Computed values

Zr2TaGe2 (space group P4/mbm), (101) surface, 9.9 Å film; rVV10; density of states within about 0.2 eV of the Fermi level: 0.669 states/eV per atom
Cu5Sb, (010) film, about 8 Å thick; r2SCAN (remark: doubtful); density of states within about 0.2 eV of the Fermi level: 0.211 states/eV per atom
Ga2S2Te (space group No. 166); r2SCAN+D4; density of states within about 0.2 eV of the Fermi level: 0.218 states/eV per atom
V2W, (10-10) film, about 11 Å thick ({211} on the underlying cubic axes), with Cr for the outermost V; HISS+SOC; density of states within about 0.2 eV of the Fermi level: 0.633 states/eV per atom
Ru5Nb(100) (space group No. 65), film 5.7 angstroms in thickness; PBEsol; density of states within about 0.2 eV of the Fermi level: 1.569 states/eV per atom
TaHf2Ge6(001) (space group No. 21), film 20.7 angstroms in thickness; PBEsol; density of states within about 0.2 eV of the Fermi level: 0.394 states/eV per atom
CoIrTi4(110) (space group No. 123), film 8.5 angstroms in thickness; r2SCAN+rVV10; density of states within about 0.2 eV of the Fermi level: 0.801 states/eV per atom; spin polarisation near the Fermi level: 7.84 %; largest spin moment on one atom: 1.377 μB
VCu2 (space group I4/mmm), (110) surface, 8.8 Å film; PBEsol; density of states within about 0.2 eV of the Fermi level: 0.900 states/eV per atom
In8Sn3 (space group C2/m), (100) surface, 15.3 Å film; HSE12 (remark: doubtful: the cells may differ in a second way, such as a distortion that only some of them made, so their differences needn't come from the stated change); density of states within about 0.2 eV of the Fermi level: 0.320 states/eV per atom
Ti2Al (space group P-62m), (10-10) surface, 4.3 Å film; LDA; density of states within about 0.2 eV of the Fermi level: 1.016 states/eV per atom
InRh2Zr2 (space group No. 127); HSE06; density of states within about 0.2 eV of the Fermi level: 0.478 states/eV per atom
Ru4Nb3Ta (space group No. 123); r2SCAN; density of states within about 0.2 eV of the Fermi level: 0.861 states/eV per atom